In3ZrS6 (P21/m)
functional: r²SCAN
N_5s(E_F) of In in states/(eV·In atom): 0.028
N_5p(E_F) of In in states/(eV·In atom): 0.033
N_4d(E_F) of Zr in states/(eV·Zr atom): 0.029
N_3p(E_F) of S in states/(eV·S atom): 0.12

FeMnZr2 (P4/mmm, #123)
functional: r²SCAN
average QTAIM charge of Zr: 1.09 e
average QTAIM charge of Mn: -0.97 e
average QTAIM charge of Fe: -1.21 e

Ti3NiIr2Zn2Al (Amm2)
functional: r²SCAN
bulk elastic modulus: 176 GPa

NiLaAsO (P4/nmm, #129)
functional: r²SCAN
hyperbolic bandwidth: 0.95 eV
mean interband ε″ (800–2500 nm): 1.4

ZnAg3Y (P21/m, #11)
functional: r²SCAN
ε_2 at 0.5 eV excluding the intraband (Drude) term: 94
ε_2 at 0.75 eV excluding the intraband (Drude) term: 84
ε_2 at 1 eV excluding the intraband (Drude) term: 62
ε_2 at 1.25 eV excluding the intraband (Drude) term: 48
ε_2 at 1.5 eV excluding the intraband (Drude) term: 34
ε_2 at 2 eV excluding the intraband (Drude) term: 15

AlAgI4 (I-4, #82)
functional: r2SCAN+rVV10
density-of-states mass of conduction electrons: 0.36 m₀
effective DOS N_c (T = 300 K): 5.3e+18 cm⁻³
energy separation to the next conduction band: 0.68 eV
hole effective mass m_p*: 1.8 m₀
m_dh*: 4.4 m₀
effective density of states at the valence band edge at room temperature: 2.3e+20 cm⁻³

Bi2GaLiK2 (Ibam, #72)
functional: r2SCAN+rVV10
energy separation between the two highest valence bands: 0.07 eV

SnFeF4 (P21/c, #14)
functional: r2SCAN+U
volume: 14.0 Å³ per atom